First-principles data

| crystal | space group | case | functional | density of states within about 0.4 eV of the Fermi energy [states/eV per atom] |
|---|---|---|---|---|
| NbTi3O8 | Cm | - | HSE12s | 0.278 |
| NbNiSi | P4/nmm | In-for-Si substitution (In(Si)), site fraction 1/8 | r2SCAN+rVV10 | 0.687 |